Calculated properties

| crystal | symmetry | case | functional | remark | result |
|---|---|---|---|---|---|
| TiRu | - | (110) film, about 9 Å thick, with Fe for the outermost Ti | DFT (PBEsol) | - | density of electronic states g(E) within roughly 0.2 eV on either side of the Fermi level 0.784 states/eV per atom; spin polarisation in the vicinity of the Fermi level -27.81 %; largest atomic spin magnetic moment 3.024 Bohr magnetons |
| BaMo₃Te₃ | P6₃/m, no. 176 | (0001) facet, 11.4 Å film | rMS-RPBEl | doubtful: it includes the strain energy of another functional's geometry | surface energy σ 0.67 J/m2 |